Calculated properties

4H-SiC, defect pair of boron substituting for carbon and oxygen substituting for carbon, 4H polytype, charge 0, spin 1/2, on the hexagonal site of C and the quasi-cubic site of C, about Cs symmetry, nucleus: O with 3 Si at 1.81 to 1.88 Å, part of the defect, 2.63 Å from the atom with the most spin | hybrid DFT (HSE06) | ¹⁷O principal hyperfine coupling constant (smallest in magnitude) -159 MHz | ¹⁷O principal hyperfine coupling constant (middle by magnitude) -159 MHz | largest-magnitude principal value of the ¹⁷O hyperfine tensor -189 MHz | core-polarization contribution to the ¹⁷O isotropic hyperfine coupling constant 5.24 MHz
amorphous indium gallium zinc oxide with an atomic ratio of In:Ga:Zn = 2:3:1, O atom (of a hydroxyl; neighbours Ga at 2.01 Å (which has 5 O), Ga at 2.10 Å (5 O), Ga at 2.17 Å (5 O); H at 0.969 Å; 0.97 Å from the defect) at an O vacancy holding two H (charge +2; as one H on metal and a hydroxyl; the missing O was bonded to 1 In and 2 Ga; nearest metals Ga at 2.0 Å, In at 2.0 Å, Ga at 2.5 Å, Zn at 3.5 Å and Ga at 3.5 Å) | HSE06 on r²SCAN geometries (remark: such values missed their lab check; a learned potential made the glass) | C_Q(¹⁷O) -5.94 MHz | quadrupole asymmetry parameter η 0.46